{"compound": "Zr2TiSe3H3I3", "space_group": "Cm, No. 8", "method": "DFT (LDA)", "remark": "doubtful: it includes the strain energy of another functional's geometry", "energy of mixing from ZrSeHI and TiSeHI in the R3m structure [meV/atom]": 9.917}
{"compound": "ZrTi2Se3H3I3", "space_group": "Cm, No. 8", "method": "r²SCAN+rVV10", "remark": "doubtful: it includes the strain energy of another functional's geometry", "energy of mixing from ZrSeHI and TiSeHI in the R3m structure [meV/atom]": 10.44}